First-principles data

Q: What does TASK give for rhombohedral CdB2GeO6 (R-3)?
A: The computed VBM–CBM gap is 5.2 eV.